DFT results

When vanadium at a substitutional site in hcp ruthenium (1 in 36) is calculated with optPBE-vdW, the DOS near EF (about ±0.4 eV) is 0.838 states/eV per atom.
We ran HSE06 on trigonal C2 N5 V2 W5 (#156) and found that its DOS near EF (about ±0.4 eV) is 0.257 states/eV per atom.
We ran HISS on substitutional Ta on the Y site (Ta_Y) in trigonal Ba1 S3 Y2 (#164) (1 in 8) and found that its DOS near EF (about ±0.4 eV) is 0.306 states/eV per atom.
When a neutral Ni vacancy defect (Vac_Ni) in tetragonal Ir1 Ni2 Pd1 Si2 (#99) (24-atom cell) is calculated with HSEsol, the DOS near EF (about ±0.4 eV) is 0.285 states/eV per atom.
We ran r2SCAN+D3(BJ)-ATM on a neutral He interstitial (He_i) in hexagonal Cu2 Sc3 Zn3 (#189) (24-atom cell) and found that its DOS near EF (about ±0.4 eV) is 0.654 states/eV per atom.
We ran r2SCAN on substitutional Ni on the Cu site (Ni_Cu) in hexagonal Cu3 Sn1 (#194) (1 in 18) and found that its DOS near EF (about ±0.4 eV) is 0.288 states/eV per atom.
When substitutional Ru on the Au site (Ru_Au) in purple plague (AuAl2) (1 in 8) is calculated with r2SCAN+rVV10, the DOS near EF (about ±0.4 eV) is 0.343 states/eV per atom.
When substitutional Sc on the Cu site (Sc_Cu) in orthorhombic Sr2CuO3 (distrontium cuprate) (#71) (1 in 5) is calculated with PBEsol (remark: doubtful: the average over energy may be far from the value at the Fermi level itself, and can even change the other way), the DOS near EF (about ±0.4 eV) is 0.211 states/eV per atom.
We ran LDA on Sb substituting for S (site 2 of 4) in TaNbW2S8 (P-6m2) (1 in 24) and found that its DOS near EF (about ±0.4 eV) is 0.512 states/eV per atom.
When neutral antisite Al on the Ta sublattice (Al_Ta) (site 1 of 3) in hexagonal Al1 C4 Cr1 Ta6 (#187) (48-atom cell) is calculated with HSE06, the DOS near EF (about ±0.4 eV) is 0.223 states/eV per atom.
When Sr2Ag4In3Al (P-4m2) is calculated with PBEsol, the DOS near EF (about ±0.4 eV) is 0.497 states/eV per atom.
We ran r2SCAN+SOC on substitutional Pb on the Ru site (Pb_Ru) (site 2 of 2) in 9R-barium ruthenate (1 in 6) and found that its DOS near EF (about ±0.4 eV) is 0.619 states/eV per atom.